Relaxed structures from a DFT study of interstitial H at the Cd core of the 30° Shockley partial in CdTe (F-43m)

They can include metastable forms and reference structures, such as a clean host or a free molecule. Learned potentials proposed many of the starting structures, and made any amorphous part.

The defect in the perfect supercell (Cd288HTe288, charge +1), relaxed in r2SCAN:
577
Lattice="24.0947 -22.7167 0 24.0947 22.7167 0 0 0 18.5481" pbc="T T T"
Te 24.093 -19.878 0.001
Cd 26.77 -18.936 0.002
Te 18.739 -16.088 0.001
Te 26.766 -16.095 0.001
Cd 29.441 -15.158 0.004
Cd 21.415 -15.144 0.001
Te 13.385 -12.302 0
Te 21.414 -12.306 0.001
Te 29.437 -12.313 0.005
Cd 16.061 -11.356 0
Cd 24.087 -11.36 0.003
Cd 32.108 -11.382 0.025
Te 16.061 -8.518 0.001
Te 24.088 -8.521 0.004
Te 32.08 -8.533 0.015
Cd 10.71 -7.572 0
Cd 18.737 -7.572 0.002
Cd 26.758 -7.572 0.008
Te 10.71 -4.732 0.001
Te 18.741 -4.733 0.003
Te 26.763 -4.734 0.008
Te 34.802 -4.683 0.014
Te 42.844 -4.73 0.001
Cd 5.357 -3.788 0
Cd 13.387 -3.788 0.002
Cd 21.415 -3.785 0.005
Cd 29.426 -3.77 0.028
Cd 37.498 -3.761 0.024
Te 5.354 -0.948 0.002
Te 13.387 -0.948 0.002
Te 21.419 -0.947 0.003
Te 29.448 -0.938 0.008
Te 37.484 -0.932 0.004
Te 45.515 -0.944 0
Cd 0.005 0 0.001
Cd 8.032 -0.007 0.002
Cd 16.065 -0.007 0.001
Cd 24.093 0.001 0.007
Cd 32.122 0.012 0.007
Cd 40.167 0.013 0.003
Te 8.03 2.835 0.001
Te 16.067 2.835 0.001
Te 24.096 2.839 0.004
Te 32.127 2.846 0.002
Te 40.159 2.847 0.001
Cd 10.708 3.771 0.002
Cd 18.744 3.779 0.003
Cd 26.772 3.787 0.004
Cd 34.804 3.794 0.002
Cd 42.838 3.792 0.002
Te 10.708 6.616 0.003
Te 18.744 6.622 0.001
Te 26.774 6.625 0.001
Te 34.803 6.629 0.001
Cd 13.396 7.525 0.015
Cd 21.423 7.568 0.001
Cd 29.45 7.575 0.002
Cd 37.48 7.577 0.001
Te 13.393 10.376 0.007
Te 21.422 10.408 0.001
Te 29.45 10.413 0.001
Cd 24.102 11.357 0.001
Cd 32.127 11.36 0.001
Te 16.101 14.203 0.009
Te 24.101 14.196 0
Te 32.127 14.199 0
Cd 26.779 15.144 -0.001
Cd 18.789 15.151 0.015
Te 26.774 17.983 0
Cd 21.431 18.936 0.001
Cd 34.676 -7.48 0.158
Cd 22.757 -18.931 2.32
Te 22.753 -16.093 2.319
Te 30.784 -16.096 2.32
Cd 17.401 -15.141 2.32
Cd 25.428 -15.149 2.321
Te 17.399 -12.303 2.319
Te 25.426 -12.309 2.321
Te 33.461 -12.315 2.326
Cd 12.047 -11.356 2.318
Cd 20.075 -11.358 2.319
Cd 28.097 -11.364 2.327
Te 12.047 -8.518 2.319
Te 20.077 -8.519 2.32
Te 28.094 -8.524 2.328
Cd 14.724 -7.572 2.319
Cd 22.75 -7.572 2.324
Cd 38.823 -7.56 2.318
Te 6.694 -4.733 2.318
Te 14.726 -4.732 2.32
Te 22.754 -4.733 2.323
Te 30.785 -4.731 2.329
Te 38.827 -4.727 2.325
Cd 9.371 -3.789 2.32
Cd 17.402 -3.788 2.321
Cd 25.426 -3.784 2.329
Cd 41.512 -3.777 2.32
Te 1.34 -0.947 2.32
Te 9.37 -0.949 2.32
Te 17.404 -0.949 2.32
Te 25.435 -0.947 2.324
Te 33.465 -0.93 2.327
Te 41.5 -0.943 2.319
Cd 4.017 -0.003 2.321
Cd 12.047 -0.007 2.321
Cd 20.08 -0.002 2.322
Cd 28.107 0.005 2.33
Cd 36.144 0.014 2.325
Cd 44.18 0.004 2.318
Te 4.014 2.837 2.32
Te 12.049 2.835 2.321
Te 20.082 2.838 2.321
Te 28.112 2.841 2.323
Te 36.143 2.847 2.32
Te 44.173 2.841 2.319
Cd 6.691 3.777 2.32
Cd 14.729 3.766 2.323
Cd 22.759 3.784 2.322
Cd 30.787 3.791 2.322
Cd 38.821 3.794 2.321
Te 14.735 6.609 2.331
Te 22.759 6.624 2.319
Te 30.789 6.627 2.32
Te 38.819 6.63 2.319
Cd 9.366 7.554 2.322
Cd 17.409 7.567 2.318
Cd 25.437 7.571 2.32
Cd 33.465 7.576 2.319
Te 17.4 10.411 2.311
Te 25.436 10.41 2.319
Te 33.465 10.414 2.319
Cd 12.036 11.35 2.316
Cd 20.084 11.352 2.317
Cd 28.113 11.359 2.32
Te 20.098 14.192 2.33
Te 28.113 14.197 2.318
Cd 22.776 15.146 2.322
Cd 30.79 15.144 2.318
Te 22.761 17.984 2.319
Cd 25.44 18.931 2.319
Te 36.136 -8.515 2.353
Cd 30.757 -7.567 2.352
Cd 33.449 -3.759 2.351
Te 24.094 -19.878 4.638
Cd 26.77 -18.935 4.638
Te 18.738 -16.09 4.637
Te 26.769 -16.094 4.638
Cd 29.443 -15.152 4.639
Cd 21.415 -15.145 4.638
Te 13.385 -12.302 4.637
Te 21.413 -12.306 4.637
Te 29.443 -12.31 4.639
Cd 16.061 -11.356 4.637
Cd 24.086 -11.36 4.639
Cd 32.114 -11.363 4.642
Te 16.061 -8.518 4.638
Te 24.089 -8.52 4.643
Cd 10.71 -7.572 4.637
Cd 18.737 -7.573 4.638
Cd 26.76 -7.571 4.649
Te 10.709 -4.733 4.638
Te 18.741 -4.734 4.64
Te 26.772 -4.733 4.645
Te 42.84 -4.733 4.637
Cd 5.358 -3.787 4.637
Cd 13.386 -3.789 4.638
Cd 21.416 -3.786 4.642
Cd 37.481 -3.774 4.64
Te 5.355 -0.948 4.639
Te 13.388 -0.949 4.638
Te 21.419 -0.947 4.64
Te 29.45 -0.946 4.646
Te 37.484 -0.941 4.638
Te 45.514 -0.946 4.636
Cd 0.003 0 4.638
Cd 8.032 -0.005 4.639
Cd 16.065 -0.009 4.639
Cd 24.094 0 4.642
Cd 32.121 0.01 4.648
Cd 40.163 0.007 4.637
Te 8.032 2.837 4.638
Te 16.069 2.832 4.641
Te 24.097 2.838 4.64
Te 32.127 2.845 4.641
Te 40.158 2.843 4.637
Cd 10.709 3.776 4.638
Cd 18.744 3.782 4.639
Cd 26.773 3.786 4.642
Cd 34.803 3.795 4.638
Cd 42.836 3.79 4.637
Te 10.71 6.62 4.638
Te 18.744 6.624 4.636
Te 26.774 6.624 4.638
Te 34.803 6.63 4.638
Cd 13.385 7.563 4.637
Cd 21.423 7.568 4.638
Cd 29.449 7.575 4.637
Cd 37.48 7.577 4.638
Te 13.388 10.408 4.625
Te 21.419 10.408 4.635
Te 29.45 10.412 4.638
Cd 16.067 11.354 4.633
Cd 24.099 11.356 4.637
Cd 32.127 11.36 4.637
Te 16.067 14.195 4.627
Te 24.103 14.195 4.64
Te 32.127 14.199 4.637
Cd 18.748 15.147 4.637
Cd 26.78 15.144 4.638
Te 26.775 17.983 4.637
Cd 21.426 18.933 4.636
Te 32.121 -8.522 4.651
Cd 34.789 -7.563 4.671
Te 34.804 -4.728 4.65
Cd 29.443 -3.782 4.651
Cd 38.833 -7.565 6.944
Te 17.404 10.409 6.949
Cd 12.044 11.341 6.943
Cd 22.756 -18.931 6.956
Te 22.753 -16.092 6.956
Te 30.785 -16.097 6.955
Cd 17.401 -15.142 6.955
Cd 25.429 -15.148 6.956
Te 17.399 -12.304 6.956
Te 25.427 -12.308 6.957
Te 33.463 -12.312 6.952
Cd 12.046 -11.356 6.955
Cd 20.074 -11.359 6.955
Cd 28.098 -11.362 6.955
Te 12.047 -8.517 6.956
Te 20.074 -8.52 6.957
Te 28.109 -8.522 6.962
Te 36.159 -8.532 6.954
Cd 14.723 -7.572 6.956
Cd 22.746 -7.571 6.958
Cd 30.78 -7.571 6.97
Te 6.695 -4.733 6.956
Te 14.725 -4.733 6.957
Te 22.757 -4.732 6.96
Te 30.79 -4.735 6.968
Te 38.824 -4.731 6.95
Cd 9.372 -3.788 6.957
Cd 17.401 -3.79 6.958
Cd 25.431 -3.784 6.962
Cd 33.461 -3.78 6.969
Cd 41.505 -3.779 6.953
Te 17.404 -0.951 6.957
Te 1.339 -0.948 6.956
Te 9.371 -0.948 6.957
Te 25.434 -0.947 6.961
Te 33.467 -0.945 6.962
Te 41.5 -0.944 6.954
Cd 4.017 -0.003 6.957
Cd 12.049 -0.007 6.956
Cd 20.079 -0.002 6.957
Cd 28.108 0.001 6.963
Cd 36.141 0.012 6.953
Cd 44.179 0.004 6.954
Te 4.014 2.837 6.956
Te 12.05 2.835 6.955
Te 20.082 2.837 6.956
Te 28.112 2.838 6.96
Te 36.143 2.846 6.956
Te 44.173 2.841 6.955
Cd 6.691 3.777 6.955
Cd 14.726 3.778 6.955
Cd 22.759 3.783 6.958
Cd 30.785 3.794 6.957
Cd 38.821 3.793 6.955
Te 14.728 6.622 6.952
Te 22.76 6.622 6.955
Te 30.787 6.63 6.956
Te 38.818 6.629 6.956
Cd 9.365 7.56 6.954
Cd 17.406 7.566 6.954
Cd 25.437 7.57 6.956
Cd 33.464 7.577 6.956
Te 25.436 10.409 6.954
Te 33.464 10.414 6.956
Cd 20.086 11.355 6.952
Cd 28.113 11.358 6.956
Te 20.083 14.195 6.952
Te 28.116 14.197 6.956
Cd 22.763 15.144 6.954
Cd 30.793 15.145 6.956
Te 22.76 17.983 6.953
Cd 25.44 18.93 6.954
Cd 34.809 -7.577 9.241
Te 24.093 -19.878 9.274
Cd 26.77 -18.935 9.274
Te 18.738 -16.09 9.274
Te 26.768 -16.095 9.274
Cd 29.443 -15.155 9.271
Cd 21.415 -15.145 9.273
Te 13.384 -12.302 9.274
Te 21.413 -12.306 9.274
Te 29.441 -12.311 9.272
Cd 16.061 -11.357 9.274
Cd 24.086 -11.36 9.274
Cd 32.108 -11.361 9.254
Te 16.061 -8.518 9.275
Te 24.085 -8.521 9.276
Te 32.131 -8.52 9.292
Cd 10.71 -7.572 9.275
Cd 18.736 -7.573 9.276
Cd 26.754 -7.569 9.268
Te 10.71 -4.732 9.275
Te 18.741 -4.734 9.277
Te 26.774 -4.732 9.282
Te 34.806 -4.738 9.291
Te 42.844 -4.734 9.267
Cd 5.357 -3.788 9.274
Cd 13.387 -3.789 9.276
Cd 21.414 -3.786 9.276
Cd 29.446 -3.785 9.282
Cd 37.478 -3.769 9.253
Te 5.354 -0.948 9.275
Te 13.387 -0.948 9.275
Te 21.418 -0.947 9.276
Te 29.45 -0.949 9.282
Te 37.483 -0.938 9.27
Te 45.513 -0.946 9.273
Cd 0.003 -0.001 9.274
Cd 8.032 -0.005 9.274
Cd 16.065 -0.007 9.274
Cd 24.092 0.001 9.278
Cd 32.118 0.016 9.267
Cd 40.164 0.008 9.27
Te 8.03 2.837 9.274
Te 16.068 2.834 9.271
Te 24.096 2.839 9.277
Te 32.126 2.849 9.275
Te 40.158 2.844 9.273
Cd 10.709 3.772 9.272
Cd 18.744 3.78 9.274
Cd 26.771 3.788 9.276
Cd 34.803 3.795 9.273
Cd 42.837 3.789 9.273
Te 10.712 6.617 9.268
Te 18.745 6.621 9.27
Te 26.773 6.625 9.275
Te 34.803 6.63 9.274
Cd 13.389 7.558 9.269
Cd 21.424 7.567 9.273
Cd 29.449 7.575 9.275
Cd 37.48 7.577 9.273
Te 13.392 10.405 9.261
Te 21.423 10.408 9.269
Te 29.449 10.413 9.275
Cd 16.073 11.35 9.268
Cd 24.102 11.357 9.272
Cd 32.127 11.36 9.274
Te 16.071 14.193 9.262
Te 24.101 14.196 9.27
Te 32.128 14.199 9.275
Cd 18.754 15.145 9.269
Cd 26.779 15.144 9.272
Te 26.774 17.983 9.273
Cd 21.43 18.933 9.271
Cd 22.757 -18.931 11.593
Te 22.752 -16.092 11.592
Te 30.78 -16.1 11.592
Cd 25.427 -15.151 11.591
Cd 17.401 -15.142 11.592
Te 17.4 -12.304 11.593
Te 25.423 -12.31 11.593
Te 33.45 -12.33 11.569
Cd 12.047 -11.356 11.593
Cd 20.075 -11.358 11.593
Cd 28.095 -11.37 11.586
Te 36.192 -8.555 11.56
Te 12.048 -8.518 11.593
Te 20.075 -8.52 11.595
Te 28.082 -8.528 11.593
Cd 14.724 -7.572 11.594
Cd 22.748 -7.571 11.595
Cd 30.736 -7.578 11.582
Cd 38.871 -7.531 11.573
Te 6.694 -4.733 11.592
Te 14.726 -4.732 11.594
Te 22.753 -4.733 11.596
Te 30.796 -4.739 11.605
Te 38.838 -4.712 11.569
Cd 9.371 -3.789 11.593
Cd 17.402 -3.788 11.595
Cd 25.423 -3.782 11.594
Cd 41.53 -3.769 11.585
Cd 33.453 -3.737 11.581
Te 1.338 -0.948 11.592
Te 9.37 -0.948 11.593
Te 17.404 -0.948 11.594
Te 25.432 -0.945 11.597
Te 33.464 -0.917 11.593
Te 41.5 -0.937 11.591
Cd 4.016 -0.004 11.594
Cd 12.047 -0.007 11.594
Cd 20.079 -0.002 11.595
Cd 28.104 0.007 11.594
Cd 36.148 0.017 11.585
Cd 44.182 0.007 11.591
Te 4.012 2.836 11.593
Te 12.048 2.835 11.592
Te 20.082 2.838 11.594
Te 28.111 2.843 11.595
Te 36.143 2.85 11.592
Te 44.173 2.843 11.592
Cd 6.689 3.773 11.593
Cd 14.728 3.767 11.589
Cd 22.758 3.784 11.595
Cd 30.786 3.793 11.594
Cd 38.822 3.795 11.59
Te 14.733 6.612 11.582
Te 22.759 6.624 11.593
Te 30.788 6.629 11.594
Te 38.819 6.631 11.592
Cd 9.364 7.534 11.585
Cd 17.411 7.558 11.589
Cd 25.436 7.571 11.594
Cd 33.465 7.577 11.594
Te 17.412 10.403 11.583
Te 25.435 10.41 11.591
Te 33.465 10.414 11.593
Cd 12.025 11.295 11.573
Cd 20.094 11.352 11.588
Cd 28.113 11.359 11.594
Te 20.094 14.193 11.582
Te 28.112 14.198 11.592
Cd 22.774 15.145 11.589
Cd 30.79 15.144 11.592
Te 22.76 17.983 11.591
Cd 25.44 18.931 11.592
Cd 34.471 -7.338 13.346
Te 24.093 -19.878 13.911
Cd 26.77 -18.936 13.911
Te 18.738 -16.089 13.911
Te 26.765 -16.095 13.911
Cd 29.44 -15.157 13.91
Cd 21.415 -15.145 13.911
Te 13.385 -12.303 13.911
Te 21.413 -12.306 13.912
Te 29.434 -12.311 13.911
Cd 16.061 -11.357 13.911
Cd 24.087 -11.36 13.912
Cd 32.117 -11.422 13.883
Te 32.063 -8.555 13.937
Te 16.062 -8.518 13.912
Te 24.085 -8.521 13.915
Cd 10.709 -7.572 13.911
Cd 18.737 -7.572 13.913
Cd 26.752 -7.567 13.915
Te 10.709 -4.732 13.912
Te 18.74 -4.733 13.914
Te 26.764 -4.731 13.914
Te 34.816 -4.663 13.936
Te 42.842 -4.73 13.909
Cd 5.358 -3.788 13.911
Cd 13.386 -3.788 13.912
Cd 21.414 -3.785 13.915
Cd 29.428 -3.771 13.901
Cd 37.538 -3.758 13.882
Te 5.354 -0.948 13.912
Te 13.387 -0.948 13.912
Te 21.418 -0.947 13.914
Te 29.446 -0.939 13.915
Te 37.481 -0.932 13.909
Te 45.514 -0.945 13.91
Cd 0.004 0 13.911
Cd 8.032 -0.007 13.912
Cd 16.064 -0.007 13.912
Cd 24.092 0.001 13.916
Cd 32.116 0.017 13.915
Cd 40.166 0.013 13.908
Te 8.03 2.836 13.911
Te 16.066 2.835 13.911
Te 24.096 2.839 13.914
Te 32.126 2.849 13.914
Te 40.158 2.847 13.911
Cd 10.709 3.77 13.912
Cd 18.743 3.779 13.912
Cd 26.771 3.788 13.914
Cd 34.804 3.795 13.912
Cd 42.837 3.791 13.911
Te 10.708 6.617 13.91
Te 18.745 6.621 13.91
Te 26.773 6.625 13.912
Te 34.804 6.63 13.912
Cd 13.395 7.527 13.902
Cd 21.424 7.567 13.912
Cd 29.45 7.575 13.912
Cd 37.481 7.577 13.911
Te 13.411 10.383 13.873
Te 21.423 10.408 13.909
Te 29.449 10.413 13.912
Cd 16.097 11.335 13.909
Cd 24.103 11.357 13.911
Cd 32.127 11.36 13.911
Te 16.098 14.183 13.874
Te 24.1 14.196 13.91
Te 32.127 14.199 13.911
Cd 26.779 15.145 13.911
Cd 18.785 15.151 13.901
Te 26.774 17.984 13.911
Cd 21.432 18.934 13.91
Cd 22.759 -18.929 16.23
Te 22.753 -16.09 16.23
Te 30.774 -16.104 16.23
Cd 17.401 -15.142 16.23
Cd 25.428 -15.148 16.23
Te 17.399 -12.304 16.23
Te 25.427 -12.307 16.231
Te 33.422 -12.333 16.232
Cd 12.047 -11.356 16.229
Cd 20.075 -11.359 16.23
Cd 28.099 -11.366 16.235
Te 12.046 -8.518 16.23
Te 20.075 -8.52 16.232
Te 28.096 -8.523 16.232
Cd 14.723 -7.572 16.23
Cd 22.747 -7.571 16.235
Cd 39.025 -7.48 16.195
Te 6.694 -4.733 16.23
Te 14.725 -4.732 16.231
Te 22.754 -4.733 16.234
Te 30.758 -4.712 16.237
Te 38.832 -4.683 16.231
Cd 9.372 -3.789 16.231
Cd 17.401 -3.788 16.232
Cd 25.425 -3.782 16.236
Cd 41.533 -3.758 16.23
Te 1.338 -0.948 16.23
Te 9.371 -0.948 16.231
Te 17.404 -0.948 16.231
Te 25.432 -0.946 16.235
Te 33.465 -0.932 16.231
Te 41.503 -0.929 16.229
Cd 4.016 -0.006 16.231
Cd 12.048 -0.007 16.231
Cd 20.079 -0.002 16.233
Cd 28.104 0.005 16.236
Cd 36.146 0.013 16.234
Cd 44.187 0.01 16.229
Te 4.01 2.834 16.23
Te 12.049 2.835 16.231
Te 20.081 2.838 16.232
Te 28.111 2.841 16.233
Te 36.143 2.846 16.23
Te 44.175 2.846 16.23
Cd 6.688 3.769 16.23
Cd 14.728 3.772 16.231
Cd 22.758 3.784 16.233
Cd 30.785 3.793 16.233
Cd 38.822 3.794 16.23
Te 14.729 6.617 16.231
Te 22.759 6.624 16.231
Te 30.788 6.629 16.231
Te 38.818 6.63 16.23
Cd 9.357 7.528 16.231
Cd 17.41 7.556 16.229
Cd 25.437 7.571 16.231
Cd 33.465 7.577 16.231
Te 17.414 10.403 16.229
Te 25.436 10.41 16.23
Te 33.464 10.414 16.23
Cd 12.028 11.134 16.192
Cd 20.097 11.355 16.228
Cd 28.113 11.359 16.231
Te 20.089 14.196 16.23
Te 28.113 14.198 16.229
Cd 22.771 15.145 16.229
Cd 30.791 15.145 16.229
Te 22.76 17.983 16.229
Cd 25.439 18.93 16.229
Cd 30.743 -7.531 16.269
Cd 33.411 -3.758 16.267
Te 36.294 -8.625 16.489
H 37.083 -9.186 17.842
Cd 16.073 11.352 18.537
